Computed values

TaNbMo [I4/mmm] | WC | DOS within ~0.4 eV of EF 0.951 states/eV per atom
Hg4SSe2Te [R3m] | DFT-HSE06 | V/N 30.0 Å3/atom
InGa3P3Sb [R3m] | GFN1-xTB (tight binding) | softest optical mode frequency at q = 0 (negative if unstable) 32.97 1/cm
ZrSi2Ge3 [P3m1] | LAK | ΔEf 0.21 eV/atom
Na2CdSnBr6 [R3] | PET-MAD-S 1.6 (machine-learned potential) | ΔEf -1.37 eV/atom
NbMo [Imma] | DFT-PBEsol | bulk modulus K 231 GPa
TiMoGe [P4/nmm] | r2SCAN+SOC | DOS within ~0.2 eV of EF 0.766 states/eV per atom
WMoTe4 [R3m] | GW (G0W0@HSE06) | calculated energy gap 1.42 eV